DFT results

At the r²SCAN+rVV10 level, InNb₈Ta₈Se₆S (P4mm, No. 99) shows a net magnetic moment of 0.0 μB per atom.
At the r2SCAN level, FeSb₂ (Pnnm, No. 58) shows a net magnetic moment of 0.1 μB per atom.
According to r²SCAN+D4, GeSe (P-3m1) has a net magnetic moment of 0.0 μB per atom.
At the LDA level, Sn₅Ni₂ (I4/mmm, No. 139) shows a net magnetic moment of 0.0 μB per atom.
At the r²SCAN+rVV10 level, ClO₃F (R3m, No. 160) shows a net magnetic moment of 0.0 μB per atom.
At the r2SCAN level, AlScZnO₄ (R3m, No. 160) shows a net magnetic moment of 0.0 μB per atom.
At the r²SCAN+rVV10 level, SrCs₂B₃CN₂ (C2, No. 5) (remark: the magnetic order is undecided) shows a net magnetic moment of 0.1 μB per atom.
At the r²SCAN+rVV10 level, Tl3AsSe3 (R3m) shows a net magnetic moment of 0.0 μB per atom.
According to r2SCAN, Li31MnPO7Cl16 (P4mm) (remark: the magnetic order is undecided) has a net magnetic moment of 0.1 μB per atom.
According to r²SCAN+rVV10, Ba2ZnH6 (P-3m1) has a net magnetic moment of 0.0 μB per atom.
At the r²SCAN+rVV10 level, In₉Mg (P2/m, No. 10) shows a net magnetic moment of 0.0 μB per atom.
At the r2SCAN level, Zr₄Al₃C₅Bi₂ (R3m, No. 160) shows a net magnetic moment of 0.0 μB per atom.
At the r2SCAN level, Pt₂Mg (Fd-3m, No. 227) shows a net magnetic moment of 0.0 μB per atom.
At the r²SCAN+U level, brannerite-type ZnV2O6 (C2/m) shows a net magnetic moment of 0.0 μB per atom.
At the r2SCAN level, NaLi4H5 (R-3m) shows a net magnetic moment of 0.0 μB per atom.
At the r2SCAN level, RbMgSb (P4/nmm) shows a net magnetic moment of 0.0 μB per atom.
According to r2SCAN, Co₃ZrMgCaNaSi₃ (P4/nmm, No. 129) has a net magnetic moment of 0.0 μB per atom.
At the HSE06 level, Zn₂P₂Se₆ (R-3, No. 148) shows a net magnetic moment of 0.0 μB per atom.
According to HSE06, LiAgCd2Ga2S6 (Pc) has a net magnetic moment of 0.0 μB per atom.
At the r2SCAN level, Sc₂BaTe₄ (Pnma, No. 62) shows a net magnetic moment of 0.0 μB per atom.
At the r2SCAN level, ZrCs₂Te₃O₁₂ (R-3m, No. 166) shows a net magnetic moment of 0.0 μB per atom.
According to r2SCAN, Sc₄Cu₃O₈ (R-3m, No. 166) (remark: the magnetic order is undecided) has a net magnetic moment of 0.1 μB per atom.
According to r²SCAN+rVV10, Ca2SeS (R-3m) has a net magnetic moment of 0.0 μB per atom.
At the r2SCAN level, Al₃CuPd₂Hf₆ (R-3m, No. 166) shows a net magnetic moment of 0.0 μB per atom.
At the r²SCAN+rVV10 level, CdCu₂SiSe₄ (P-42m, No. 111) shows a net magnetic moment of 0.0 μB per atom.
At the optB86b-vdW level, Cs2La2AsS2 (R-3m) shows a net magnetic moment of 0.1 μB per atom.
At the LDA level, Cu2NiGe (Pmmn) shows a net magnetic moment of 0.0 μB per atom.
According to r2SCAN, AlNa₅O₄ (Pmmn, No. 59) has a net magnetic moment of 0.0 μB per atom.
According to r2SCAN, V₂TeO₇ (P2₁2₁2₁, No. 19) has a net magnetic moment of 0.0 μB per atom.
At the r²SCAN+rVV10 level, CdS (P4/nmm) shows a net magnetic moment of 0.0 μB per atom.
According to r²SCAN+rVV10, AgScSi (F-43m, No. 216) has a net magnetic moment of 0.0 μB per atom.
According to r2SCAN, V₂CSb (R-3m, No. 166) has a net magnetic moment of 0.0 μB per atom.